At the r2SCAN level, AlCdGaS4 (No. 82) shows a n(Cd 4d) per atom summed over filled states of 10, a band center ε_4d − E_VBM of occupied Cd states of -7.29 eV, a n(Ga 4s) per atom summed over filled states of 0.9, a band center ε_4s − E_VBM of occupied Ga states of -7.15 eV, a n(Ga 4p) per atom summed over filled states of 1.7 and a n(Al 3p) per atom summed over filled states of 1.6. According to r2SCAN, MgHf2Ir2 (P4/mbm) has an unscreened plasma energy of the conduction electrons of 4.36 eV, a smallest eigenvalue of the unscreened plasma frequency tensor of 3.43 eV, a ħω of the lowest plasmon of 14.15 eV, a total solar absorptance of an opaque surface of 46 %, a T_vis of a 10 nm film of 30 % and a hyperbolic bandwidth of 0.00 eV. According to r2SCAN, AlNb14Ta (No. 123) has a K0 of 172 GPa. At the r2SCAN level, BaCuB2O5 (C2) shows a shear modulus μ of 26.2 GPa, a Young's modulus of 68.8 GPa, a Poisson's ratio σ of 0.32, a density of 4.24 g/cm³, a K of 55.7 GPa and a universal anisotropy index A^U of 2.3. At the r2SCAN+rVV10 level, Br2Cl4CuRb2 (No. 139) shows a mean atomic volume of 27.6 A^3/atom. According to r2SCAN+rVV10, CaCuLaSeTe2 (No. 63) has a K/G of 2.09, a longitudinal wave speed cL of 3.70 km/s, a transverse acoustic velocity of 2.00 km/s, a Debye sound velocity vD of 2.23 km/s, a ΘD of 219 K and a glass limit of κ_lat of 0.47 W/(m·K). According to r2SCAN+rVV10 shifted to the HSE06 gap, Na2O2·8H2O (No. 15) has a long-wavelength refractive index of 1.47, an electronic contribution to the dielectric constant of 2.15, a refractive index at 589 nm of 1.48, a static electronic birefringence of 0.017, a birefringence at 589 nm of 0.017 and a νd of 75. According to r2SCAN, Cu4PdZr (No. 216) has a D(EF) of 0.30 per eV per atom.